- VOF3, neutral O vacancy (Vac_O) in a sheet, 40-atom simulation cell: GGA-PBEsol (remark: doubtful: two programs disagree under PBEsol) largest local spin magnetic moment μ_spin 1.139 μ_B
- NiPt5 (010) surface (Cmmm), thickness t = 5.8 Å: PBEsol+SOC electronic density of states near the Fermi level (within about 0.2 eV) 1.597 states/eV per atom, largest local spin magnetic moment μ_spin 0.718 μ_B, highest atom-resolved orbital moment mL in absolute value 0.083 μ_B
- ScBi2AlO6 (P21/c), Si substituting for Bi, 1 in 8: HSE (remark: doubtful: differences from other cells or methods may come from unequal k-meshes, smearings or other settings) largest local spin magnetic moment μ_spin 0.179 μ_B
- Au3Ag2MgCa (C2): PET-OMAD-S (machine-learned potential) G_Hill 29.01 GPa, Young's modulus (Voigt–Reuss–Hill average) 78.50 GPa, maximum phonon frequency at Γ (simulation cell) 293.2 cm-1, ΔH_mix relative to CaMgAg5 (I-4m2) and CaMgAu5 (I-4m2) -35.74 meV/atom, isotropic Poisson ratio (VRH) 0.353, polycrystalline P-wave velocity 3.420 km/s